First-principles data

Task: estimate the r²SCAN result for the interface between NbRh and β-Ga2O3(010).
Answer: interface energy per unit area -0.66 J m⁻²

Task: estimate the r²SCAN result for the interface between AuGa and GaN(0001).
Answer: interface energy per unit area 1.26 J m⁻²

Q: What does r²SCAN give for the interface between GdB2 and AlN(000-1)?
A: The interface energy per unit area is 1.60 J m⁻².

Q: What does r²SCAN give for Rh on H-terminated diamond(001)?
A: The interface energy per unit area is 2.59 J m⁻².